crystal  symmetry  functional  result  measured
cubic Laves phase HfW2  -  r2SCAN  volumetric mass density 16.61 g/cm³; cohesive energy (E_coh) 7.60 eV atom⁻¹; total density of states (TDOS) at EF 0.36 per eV per atom  density = 16.8 g/cm³ (approximate)
neodymium pyrogermanate  Fd-3m, No. 227  r2SCAN  volumetric mass density 6.90 g/cm³; E_hull (compound itself excluded from the hull) 75 meV/atom  Nd2Ge2O7 (phase not stated): density = 6.16 g/cm³